(CH3)3CNH2 adsorbed on Rh(111) precovered with 1.9 (Cp) per nm², 1.57 nm² cell by rev-vdW-DF2 → net Bader charge on the adsorbate 0.13 e, work function change on adsorption -0.44 eV, highest harmonic wavenumber of the adsorbate 3324 cm-1
free-standing (001) slab of polar orthorhombic (Pca21) ZrO₂ with 6 cation layers, polar axis ∥ c, 1×2 cell (53 Å²), OH⁻ adsorption on the (+) face and H⁺ adsorption on the (−) face, 3 each per cell by r2SCAN on r2SCAN+rVV10 geometries (remark: not checked against measurements; includes the effect of the field from its faces' net charge; rough, as the bare film leaves this phase) → energy change from the bare film (per pair of charges put on the faces, taking up H2O, negative if favorable) -1.438 eV
gas-phase oxidative-addition pathway from Mo(C₆H₆)(CO)₂ + HCl to MoH(C₆H₆)Cl(CO)₂ by ωB97X-D3(BJ) → Hirshfeld charge on the Mo in the first reactant 0.32 e, Cl-H distance (reacting bond in the second reactant) 1.28 Å, Cl-H Mayer bond order (reacting bond in the second reactant) 0.99, Hirshfeld charge on the Cl in the second reactant -0.13 e
Hf atom inserted into amorphous Si₃N₄, q = +2, ensemble mean over amorphous models, lowest-energy site in each by r2SCAN meta-GGA (remark: a learned potential made the glass; the guest binds to a flaw of the glass in some cells) → Bader charge of Hf 2.18 e, net spin moment 0.0 μB
anatase TiO₂, Co at the Ti position, charge -1, spin 2, about Cs symmetry, nucleus: O with 2 Ti at 1.86 to 1.94 Å and 1 Co at 1.99 Å, 1.99 Å from the atom with the most spin, mean of 2 alike by HSE06 hybrid DFT → net p spin on the atom (in its PAW sphere) 0.070 electrons
Re (P63/mmc), dissolved K by optB86b-vdW on r2SCAN geometries (remark: the same calculation in r2SCAN missed its lab check on differences between solutes; may not be converged with the cell's size; this route is in doubt) → equilibrium activation energy of diffusion by vacancies, from its most stable site 3.90 eV
dissociative electron attachment to gas-phase MoF₅(NiPr₂) forming NiPr₂⁻ and MoF₅ by B2GP-PLYP-D3(BJ)//ωB97X-D3(BJ) (remark: not checked against measurements) → thermochemical threshold energy at 0 K 1.66 eV
clean Ag(100) surface, recoil ejection of Ag from the surface, outermost Ag pushed directly away from the surface along its normal, 8 Ag-Ag bonds holding it, 1.33 nm² cell at 0 K by r2SCAN meta-GGA (remark: this method missed its lab check on differences between elements' cohesive energies) → frozen-atom removal energy (to take neutral Ag far away with every atom frozen) 3.38 eV
CH₃OH(a) → CH₂OH(a) + H(a) on the Ir(100) facet by RPBE//rev-vdW-DF2 → activation barrier from the adsorbed reactant 0.72 eV, energy of the transition state relative to the gas-phase reactant 0.59 eV
C (Fd-3m), interstitial As, in the lowest form on its migration path by DD-r2SCAN (remark: a rival form or path lies close; the same calculation in r2SCAN missed its lab check) → relaxation volume (charge -1, Fermi level at the valence band top) 22.3 Å³, relaxation volume (charge -1, Fermi level at the conduction band bottom) 21.4 Å³
the reaction Ru(CH2CHCHCH2)(PhEt)* → Ru(CH2CHCCH2)(PhEt)* + H* on Ru(10-15) precovered with 1.2 PhEt per nm², 1.69 nm² cell, PhEt: ethylbenzene by RPBE//rev-vdW-DF2 → energy of the transition state relative to the gas-phase reactant -0.99 eV
a 4-layer stack of GaSe in AbbA BccB CaaC BccB stacking, sites lettered from the bottom, anions in capitals by DFT-LDA (remark: not checked against measurements) → mean electrostatic potential at layer 2's atoms minus layer 1's (from the bottom) -21.3 mV, mean electrostatic potential at layer 3's atoms minus layer 2's (from the bottom) -32.1 mV, mean electrostatic potential at layer 4's atoms minus layer 3's (from the bottom) 23.3 mV
4H-SiC (P6₃mc, no. 186), S at the C position complexed with an interstitial N atom, C(h) site, total magnetization 0 μ_B (q = +1) and 1 μ_B (q = 0), metastable structure at q = 0 by r2SCAN meta-GGA (remark: one charge is never the lowest (negative U); from an extrapolated curve; such barriers missed their lab check, and real ones can be far lower) → classical capture barrier from the configuration-coordinate curves (electron capture at charge +1) 0.04 eV, Marcus capture barrier (electron capture at charge +1) 0.06 eV, Marcus capture barrier (hole capture at charge 0) 1.86 eV
ferroelectric orthorhombic HfO₂, Ta at the Hf position complexed with an interstitial H atom, charge -2, C1 symmetry, local vibrational mode: the highest of 3 by r2SCAN meta-GGA → harmonic wavenumber 1901 cm-1, harmonic wavenumber (D in place of the defect's H) 1352 cm-1
Sn atom inserted into amorphous La₂O₃, in charge state +2, mean value across supercells by DD-PBE0 on r2SCAN geometries (remark: not checked against measurements; a learned potential made the glass; a saddle is unconfirmed; a lower path may be missing; the glass settles at the lowest site, which raises the barrier) → barrier to migrate 10 Å from its lowest site 5.10 eV
β-Si3N4(0001) with 6.0 NH2 and 6.0 NH per nm², etch step (*N)2(*NH)Si(NH2) + HF(g) + MeOH(g) → (*N)2(*NH)SiF + CH3OH(g) + NH3(g) (HF replacing NH2, with MeOH as the proton's relay), 1.50 nm² cell by ωB97M-V//r2SCAN+rVV10 with a CCSD(T) cluster correction (remark: not checked against measurements) → reaction energy (from the separated reactants to the separated products) -0.99 eV, reaction energy (from the separated reactants to the adsorbed products, before desorption) -1.77 eV, desorption energy of both gaseous products 0.78 eV